DFT results

At the DFT-PBEsol level, Sn substituting for Al in Cu2GaAlSe4 (I-42m) (1 in 5) (remark: doubtful: the moment doesn't fit the electron count, so bands are partly filled on this k-mesh) shows a net spin magnetisation per cell of 0.628 μB and a maximum site-projected spin moment of 0.081 μB.

At the DFT-r2SCAN level, ZrFeNi2Pd2 (Imm2) shows a net magnetization of 0.6 Bohr magnetons per atom.

According to SOGGA, CoPdNi6 (Cmmm, #65) has an average DOS within approximately ±0.4 eV of the Fermi level of 1.421 states/eV per atom, an electron spin polarization in an energy window around E_F of -66.90 % and a maximum site-projected spin moment of 1.819 μB.

At the DFT-r2SCAN level, the (101) Fe2PtPdNi2 surface (P4/mmm, #123) (d_slab = 5.1 Å) shows a surface energy γ of 2.0 J m⁻².